First-principles data

DD-PBE0 on HSE06 geometries predicts that Sc on Hf's site next to a vacancy of O in monoclinic HfO2 (P21/c) (charge 0, spin 1/2, on the O site with 3 Hf at a mean 2.08 Å, about C1 symmetry, nucleus: O with 3 Hf at 2.05 to 2.11 Å, 2.11 Å from the atom with the most spin) has a ¹⁷O isotropic hyperfine coupling constant of -5.23 MHz, an anisotropic ¹⁷O hyperfine coupling constant b (A∥ = a + 2b) of -3.15 MHz and a site spin magnetisation (Voronoi-cell integration) of 0.049 electrons.

r²SCAN on HSE06 geometries predicts that Ga on Al's site next to Zn on Al's site in α-Al2O3 (R-3c) (charge 0, spin 1/2, about C1 symmetry, nucleus: O with 4 Al at 1.87 to 2.01 Å, 2.52 Å from the atom with the most spin) (remark: HSE06, which gave the structure, may spread the hole too far; in a test radical the isotropic part was over 25% off the all-electron value) has a ¹⁷O isotropic hyperfine coupling constant of -17.4 MHz and an anisotropic ¹⁷O hyperfine coupling constant b (A∥ = a + 2b) of -18.2 MHz.